Calculated properties

* underdense amorphous InGaZnO4 of density 5.24 g/cm³, O atom (bonded to 1 In, 1 Ga and 1 Zn; 3.70 Å from the defect) at an O vacancy (charge +2; the missing O was bonded to 1 In, 1 Ga and 1 Zn; nearest metals Ga at 2.1 Å, In at 2.4 Å, Zn at 2.4 Å, Zn at 2.8 Å and In at 3.2 Å): LAK on r²SCAN geometries (remark: such values missed their lab check; a learned potential made the glass) ¹⁷O quadrupole coupling C_Q (eQV_zz/h) 4.66 MHz